Simulation summary

interstitial O near the interface of amorphous HfO2 on amorphous InGaZn4O7, 4.0 Å into the amorphous InGaZn4O7 from interface 2, bonded to 1 O at charge +2, bonded to 4 Zn at charge -2
functional: HSE06
remark: one site in one model; not converged with the cell's size; this method missed its lab check; includes rebonding
optical (vertical) transition level ε_opt(+2→+1) with respect to the valence band maximum of amorphous InGaZn4O7: 2.75 eV
lattice relaxation energy following the vertical +2 → +1 transition: 1.65 eV
ΔQ (+2/+1): 9.9 amu^½ Å